First-principles data

Task: estimate the PBEsol on HSE06 geometries result for an In-for-Ga substitution next to a Ga vacancy in β-Ga2O3 (charge -1, spin 1, on the Ga site with 4 O at a mean 1.84 Å and the Ga site with 6 O at a mean 2.00 Å, about Cs symmetry, nucleus: Ga with 6 O at 1.97 to 2.00 Å, part of the defect, 3.78 Å from the atom with the most spin) (remark: the isotropic part lacks core polarization).
Answer: isotropic ⁶⁹Ga hyperfine coupling a -10.7 MHz and axial ⁶⁹Ga hyperfine coupling b (A∥ = a + 2b) 0.34 MHz